clean W(110) surface, O atom (bonded to 3 W of the surface; one of 3 alike) of reacted O3 (split into 3 × O (on W)), adsorbate coverage of 0.88 per nm²; r2SCAN+rVV10 (remark: other products may be lower); distance from O to the nearest surface W atom: 2.03 Å; maximum bond length r_max(O–W_surf): 2.07 Å; z coordinate relative to the highest non-hydrogen atom of the slab without adsorbate: 1.2 Å